DFT results

When Zn₂SiO₄-II (-3% uniaxial strain along [001], other dimensions held) is calculated with GGA-PBEsol, the electron effective mass is 0.34 electron masses. We ran mTASK on orthorhombic CdHgS₂ (cadmium mercury sulfide) [Pna2₁] (+1.5% biaxial strain in the (001) plane, other dimensions held) and found that its electron effective mass is 0.16 electron masses. We ran r²SCAN on monoclinic SnSi₃O₈ [C2] and found that its electron effective mass is 0.76 electron masses. When Bi2Si3O9 [P63/m] (at 2 GPa) is calculated with GGA-PBEsol, the electron effective mass is 0.89 electron masses. We ran SG4 on TlHgNO3Cl2 [P63/mmc] (remark: doubtful: it relaxed to a cell whose proportions differ from the given one's by over 8%) and found that its electron effective mass is 1.25 electron masses. When monoclinic MgSnSb₂O₈ [C2/m] is calculated with GGA-PBEsol, the electron effective mass is 0.28 electron masses. We ran LDA on monoclinic InGaCl₆ (indium gallium chloride) [C2] (remark: doubtful) and found that its electron effective mass is 0.45 electron masses. When cubic Cs₂LiNF₆ [Fm-3m] (at 3 GPa) is calculated with r²SCAN, the electron effective mass is 1.89 electron masses.